amorphous In-Ga oxide (In:Ga = 3:1), Ga atom (neighbours O at 1.88, 1.92, 1.94 and 2.11 Å; H at 1.67 Å; nearest metal In at 3.00 Å; 1.67 Å from the defect) at an O vacancy holding one H (charge -1; as H on metal; the missing O was bonded to 3 In and 1 Ga; nearest metals In at 2.0 Å, Ga at 2.1 Å, In at 2.5 Å, In at 3.3 Å and In at 3.6 Å) by HSE06 on r2SCAN geometries (remark: such values missed their lab check; a learned potential made the glass; it may ionize in a larger cell; metals trap two of the electrons, and in HSE06 such forms are almost never as stable as charge +1; includes a lasting rearrangement of the glass) → gallium-71 quadrupolar coupling C_Q -16.6 MHz, asymmetry η$_Q$ of the quadrupole coupling tensor 0.76
densified amorphous SiO2, one He atom, at one cell's lowest site, centred 3.01 Å from the nearest atom of the undisturbed glass, closest contact He to O 3.01 Å by r2SCAN on r2SCAN+rVV10 geometries (remark: not checked against measurements; the glass is a bond-switching model) → binding energy of the dissolved species in the host (free gas as zero, negative if bound) 0.00 eV
aqueous cleavage of the Ge-Ge bond of GeH2(GeH3)-GeH3 (a cluster model of germanium) by HF with HCl, direct mechanism with no adduct intermediate, 3 additional explicit waters, preformed etchant complex at 1 mol/L by LC-ωPBE-D3(BJ)/SMD//B3LYP-D4 (remark: this method missed its lab check; ωB97M-V's barriers for Ge and SiGe are far above those from measured etch rates) → activation free energy at 25 °C (largest rise from the reactants or any earlier minimum) 172.2 kJ/mol, log₁₀(k$_{TST}$/s⁻¹) per bond (25 °C, [preassociated etchant] = 1 M) -17.4
InGaZnO$_4$ (amorphous, low density, 5.24 g/cm³), Zn atom (neighbours O at 1.95, 1.96, 1.99 and 2.01 Å; nearest metal In at 2.89 Å; 2.93 Å from the defect) at interstitial H (charge +1; as a hydroxyl; nearest metals Ga at 2.4 Å, Zn at 2.5 Å, In at 2.9 Å, Zn at 2.9 Å and Zn at 3.0 Å) by r2SCAN (remark: not checked against measurements; a learned potential made the glass; includes a lasting rearrangement of the glass; without the cell's charged background, about 0.2 eV higher per unit of positive charge; with the core hole its sign may differ) → Zn 1s XPS binding energy shift (initial-state approximation) referenced to the mean of all Zn sites in the defect-free film 0.36 eV, initial-state Zn 1s core-level shift (CLS) from the same atom's binding energy in the pristine structure 0.40 eV
reaction Ru(PhEt)* → Ru* + PhEt* on Ru(10-11), PhEt: ethylbenzene by harmonic transition-state theory on r2SCAN+rVV10//rev-vdW-DF2 (remark: the same calculation in rev-vdW-DF2 missed its lab check on barriers; close to its periodic image, so may depend on the cell's size; DFT didn't follow the whole path) → 200 °C forward rate constant, log10(k/s⁻¹) 2.1, 300 °C forward rate constant, log10(k/s⁻¹) 3.8, 400 °C forward rate constant, log10(k/s⁻¹) 5.0, 300 °C reverse rate constant per site at unit coverages, log10(k/s⁻¹) -0.7
dissociation of adsorbed HCO into adsorbed CH and an adsorbed O atom on Si-terminated PtSi(011) (axes b < a < c) by RPBE//rev-vdW-DF2 → energy barrier for the surface reaction from the adsorbed initial state 1.26 eV
gaseous Mo(N2), name: (dinitrogen)molybdenum by PBE0-D3(BJ)//ωB97X-D3(BJ) (remark: not checked against measurements) → adiabatic ionization energy (AIE) 6.46 eV, vertical electron affinity EA_v 0.35 eV, adiabatic electron affinity EA_ad 0.35 eV, vertical detachment energy (VDE) of the anion 0.36 eV
Ga on As's site near the interface of pseudomorphic Al0.25Ga0.75As on GaAs(001), 4.9 angstroms inside the Al$_{0.25}$Ga$_{0.75}$As from interface 1, at a site with 1 Al and 3 Ga bonds by TASK (remark: one site in one model; shallow levels aren't counted) → most stable defect charge state with the Fermi energy at the valence-band maximum of GaAs 0.00 e, favored charge state under n-type-limit conditions, E$_F$ = E$_C$ of GaAs -2 e
Si-terminated fluorite CoSi2(111) under a thin melt-quenched Ru layer, overlayer of 30 atoms/nm², averaged over 2 samples, substrate cut with its top layer 0.77 Å above the next (Co) layer, surface cell area 147 Å² by r2SCAN (remark: a learned potential made the layer) → mean Co-Ru bond length at the interface with the substrate, added-atom bonds only 2.70 Å, mean Si-Ru bond length at the interface with the substrate, added-atom bonds only 2.54 Å
H$_3$PO$_4$ attack on a GeCl(OH)$_2$-OGeH$_3$ cluster representing GeO$_2$ with Ge–O bond rupture in aqueous medium, extra explicit waters: 3, etchant: 1 M, mechanism: associative by PBE0-D3(BJ)/SMD//B3LYP-D4 (remark: this method missed its lab check; in ωB97M-V/SMD it lies below a neighboring minimum, so is no barrier from that side) → TS3 free energy vs. free reactants (Ge-O bond rupture, 25 °C) 25.2 kJ/mol
hydroxylated anatase TiO$_2$(001) with 4.7×10¹⁴ cm⁻² terminal OH groups, reaction O-H* + Hf(NMe2)4 → O-Hf(NMe2)3* + HNMe2 (first ligand exchange), surface cell area 1.28 nm² by HSE06-D3(BJ)//r2SCAN+rVV10 (remark: not checked against measurements; charge probably enters the slab's conduction band, so it's sensitive to the k-mesh and method) → energy of reaction from isolated reactants to isolated products, at the best site identified -1.96 eV
H-covered Si(001)-2×1, strained by −1.5% in its plane, reaction SiH4(g) + H* → SiH3* + H2(g) (exchange with a surface group; the molecule's Si atom gives one of its own H atoms to the leaving group, and takes the surface's) at a surface Si atom, 2.29 nm² cell by r2SCAN+rVV10 → R(Si-Si) in the transition-state geometry, new bond 3.74 Å, d(Si–H) at the TS (bond formed) 2.84 Å, R(H-H) in the transition-state geometry, new bond 1.15 Å, length of the shortest of 3 scissile Si–H bonds in the TS geometry 1.49 Å, TS bond length r(Si–H), longest of 3 bonds broken in the reaction 1.65 Å, lower bound on the imaginary vibrational wavenumber of the transition state 1053 cm^-1
alpha-Ta$_2$C [P-3m1], geometry optimized at the r²SCAN level by PBEsol + Boltzmann transport with a constant mean free path (remark: the same calculation in r2SCAN missed its lab check) → weak-field ordinary Hall coefficient at 295 K with the magnetic field along the a axis -16.0 ×10⁻¹⁰ m³/C, ordinary Hall resistivity per unit field ρ$_H$/B at 295 K for weak B along c (negative for electron-like conduction) -13.2 ×10⁻¹⁰ m³/C, direction-averaged initial slope dρ_H/dB of the ordinary Hall resistivity at 295 K (negative if electron-like) -15.1 ×10⁻¹⁰ m³/C
a-InGaZnO (In:Ga:Zn = 3:2:1), O atom (bonded to 3 In and 1 Ga; 3.21 Å from the defect) at an O vacancy (charge +2; the missing O was bonded to 2 In and 1 Ga; nearest metals In at 2.0 Å, In at 2.4 Å, Ga at 2.6 Å, Ga at 3.0 Å and Ga at 3.4 Å) by HSE06 on r2SCAN geometries (remark: such values missed their lab check; a learned potential made the glass) → NQCC C_Q for ¹⁷O 3.08 MHz
Al atom occupying an Ta site in amorphous Ru$_{37}$Ta$_{37}$N$_{26}$, mean across local environments, one per site by RPBE on r2SCAN geometries (remark: not checked against measurements; a learned potential made the glass; only 2 sites gave a value; sites were chosen for an easy hop of the host's atom) → dopant–vacancy pair binding energy, adjacent Ta vacancy, positive if attractive 0.20 eV, vacancy exchange barrier with a neighboring Ta vacancy 0.58 eV, vacancy-assisted diffusion activation energy measured from the Ta self-diffusion value (difference of migration barriers, less the binding to the vacancy) -1.12 eV
a Si dangling bond (backed by two Ge and one O) near the interface of HfO2/SiO2 on Si0.75Ge0.25(001) strained to Si, 0.4 Å into the Si0.75Ge0.25 from interface 4, the lower (001) face of Si0.75Ge0.25 against SiO2, total charge 0, reaction: among the atoms of Si-H + HCl, a step that breaks Si-H, O-H and Hf-Cl and forms Si-Cl and H-H by HISS (remark: one path at one site in one model; a more direct path may be much lower; not checked against measurements) → ΔE$_{TS}$ relative to a lone neutral passivated DB and HCl gas 0.89 eV
CH3C(CH2)OH adsorbed on Co(0001) by rev-vdW-DF2 (remark: this method missed its lab check) → adsorption energy, with more negative values meaning stronger binding -1.16 eV, E$_{form}$ (ref. CH$_4$(g), H$_2$O(g), H$_2$(g)) 2.18 eV
Ge(100)-2×1 with the dangling bond of every dimer atom saturated by one H, etch step (*Ge)2(*GeH)GeH + MeOH(g) → (*Ge)2(*GeH)Ge(OCH3) + H2(g) (MeOH replacing H), 1.28 nm² supercell by HSE06-D3(BJ)//r2SCAN+rVV10 (remark: its k-points omit Γ, so the gap may be too wide) → computed thin-slab energy gap before the reaction step, taking surface states into account 1.74 eV, position of the slab's highest filled level prior to reaction, with the vacuum level set to zero -5.11 eV, lowest unoccupied orbital energy of the initial slab on the absolute vacuum scale -3.36 eV, computed energy gap E$_g$ of the thin slab with its surface states at the transition state 1.73 eV, computed E$_{LUMO}$ − E$_{HOMO}$ of the reacted thin slab (surface states counted, any gas product removed) 1.74 eV, E$_{HOMO}$ − E$_{vac}$ of the slab (after the step, any gaseous product desorbed) -5.20 eV
lone Cu adatom on two epitaxial Mo monolayers strained to the in-plane lattice of the underlying W(110) by RPBE (remark: the same calculation in r2SCAN+rVV10 missed its lab check on metal adatoms; the added element's arrangement is assumed) → adsorption energy relative to the free atom (negative = bound) -2.881 eV
gaseous Mn(MeCp)(CO)3⁻, doublet, anion of: tricarbonyl(methylcyclopentadienyl)manganese by ωB97X-D3(BJ) (remark: a structure keeps a stray imaginary mode; the ion is at best metastable) → Mn Hirshfeld charge -0.01 e, Hirshfeld partial charge of the methylcyclopentadienyl (MeCp) ligand -0.36 e, Hirshfeld charge on each CO ligand -0.21 e, Hirshfeld spin population on the Mn atom 0.83, methylcyclopentadienyl Hirshfeld spin population 0.14, lowest net spin N$_α$ − N$_β$ on one CO ligand (Hirshfeld partitioning) -0.03
monoclinic HfO$_2$ [P2$_1$/c], N at the O position, charge 0, spin 1/2, on the O site with 3 Hf at a mean 2.08 Å, about C1 symmetry, nucleus: O with 3 Hf at 2.05 to 2.13 Å, 2.79 Å from the atom with the most spin by r2SCAN on HSE06 geometries (remark: this charge is never the stable one; in a test radical the isotropic part was over 25% off the all-electron value) → Fermi contact hyperfine coupling a$_{iso}$ of ¹⁷O -8.66 MHz, oxygen-17 anisotropic hyperfine constant b, defined by A∥ = a + 2b -5.32 MHz
Hf$_2$Si [I4/mcm], 0.2 at% Si above stoichiometry by r2SCAN + dilute-defect thermodynamics (remark: this method missed its lab check on diffusion in compounds) → Q$_{eff}$ (Hf vacancy, ∥ c, 300 °C), formation plus migration 5.08 eV, Q$_{eff}$ (Si vacancy, ∥ c, 300 °C), formation plus migration 6.18 eV, effective activation energy for diffusion along c via the Hf antisite-vacancy pair at 300 °C (formation + migration) 12.82 eV, effective activation energy for diffusion along c via the Si antisite-vacancy pair at 300 °C (formation + migration) 4.32 eV, Q$_{eff}$ for c-axis diffusion via divacancies at 300 °C, E$_f$ + E$_m$ 8.03 eV, E$_a$,eff for Si_i-mediated diffusion along [001] at 300 °C (formation + migration) 3.36 eV
polar orthorhombic (Pca21) ZrO2 with Ga on 6.25% of the cation sites and compensating vacancies on 1.56% of the O sites, (111) film at +1% biaxial strain, one quasi-random Zr30Ga2O63 cell by r2SCAN+rVV10 (remark: not checked against measurements) → lattice constant a 5.289 Å, b lattice parameter 5.064 Å, c 5.086 Å
Ag [Fm-3m], atomic chlorine adsorbed on the (111) surface, unreconstructed vicinal (557) surface, close-packed A-type steps (square microfacet), terrace width 14.1 Å, one Cl per 8.6 Å of step edge, adsorbed mid-terrace and bonded to 2 terrace Ag by PBEsol (remark: not checked against measurements) → ΔE vs. lowest-energy terrace site 0.09 eV
MoO$_2$N* dissociation to MoON* and O* on the Mo/N termination of β-Mo$_2$N(001) by harmonic transition-state theory on RPBE//rev-vdW-DF2 → 200 °C forward rate constant, log10(k/s⁻¹) -0.2, 300 °C forward rate constant, log10(k/s⁻¹) 2.2, 400 °C forward rate constant, log10(k/s⁻¹) 3.8, 300 °C reverse rate constant per site at unit coverages, log10(k/s⁻¹) 9.9
transition state in the aqueous cleavage of the Si-Si bond of SiH2(SiH3)-SiH3 (a cluster model of silicon) by HCl, 3 further explicit waters, etchant at 1 mol/L, its parts already together, direct path with no adduct; at this point: Si-Cl forms, Si-Si breaks and H transfer by ωB97M-V/SMD//B3LYP-D4 → Wiberg bond index (WBI) for the Si-Si bond to the departing group 0.15, IAO-derived charge of the silicon center 0.56 e, IAO charge on the leaving Si -0.12 e, WBI of the forming Si–Cl bond 0.75
two-atom system of uncharged Sc and Zn in free space, lowest state found, impact parameter b = 0, vs. E$_{cm}$ by scalar-relativistic CCSD(T) (remark: not checked against measurements) → minimum internuclear distance at a collision energy of 1000 eV 0.519 Å, minimum internuclear distance at a collision energy of 3000 eV 0.3538 Å
gas-phase protolysis CoCp(CO)2 + CH3OH → Co(CH3O)(CO)2 + CpH by CCSD(T)//ωB97X-D3(BJ) (remark: the same calculation in ωB97M-V missed its lab check on transition metals' reaction enthalpies) → reaction enthalpy ΔH$_r$ (298 K) 211.8 kJ/mol
unsupported (001) nanosheet of 10 cation layers taken from the Pbcn polymorph of GeO$_2$ (isostructural with α-PbO$_2$), indices defined for lattice constants 4.3, 5.3, 4.8 Å, nothing adsorbed by r2SCAN+rVV10 (remark: not checked against measurements) → average metal–oxygen bond distance for surface O bonded to 2 cations 1.80 Å, mean QTAIM charge of surface O with 2 nearest-neighbour cations -1.22 e
vacancy-compensated Ca-doped wurtzite AlN (Ca on 18.8% of cation sites, vacancies on 6.25% of N sites), σ = 0, single SQS configuration, Al$_{39}$Ca$_9$N$_{45}$ by r2SCAN → longitudinal acoustic velocity along c (open circuit) 8.72 km s⁻¹
β-Si$_3$N$_4$, Si vacancy, total magnetic moment 0 μB for q = -2 and 1 μB for q = -3 by HSE06 + one-dimensional multiphonon theory (remark: a lower electronic state was found; one vibration describes it poorly; the repulsion is overstated; such values missed their lab check badly, and real capture can be far faster) → direct nonradiative multiphonon electron capture cross section at T = 300 K, initial charge state -2 1.7e-20 cm², direct nonradiative multiphonon electron capture cross section at T = 150 K, initial charge state -2 5.2e-22 cm², direct nonradiative multiphonon electron capture cross section at T = 450 K, initial charge state -2 9e-20 cm², electron capture coefficient C$_n$ at 300 K by direct multiphonon capture, initial charge state -2 2.4e-13 cm³/s, thermal activation energy of σ$_n$ near 300 K, electron capture at q = -2 0.11 eV
gaseous Ta(OH)2⁺, triplet, cation of: dihydroxotantalum by ωB97X-D3(BJ) (remark: a ground state's spin is unsure) → zero-point vibrational energy 0.714 eV, smallest harmonic wavenumber 113 cm^-1, highest vibrational frequency in the harmonic approximation 3892 cm^-1